Computed values

optB88-vdW run on tetragonal BiGa3Te2 [I4/mmm, No. 139] finished: volume = 27.2 Å³/atom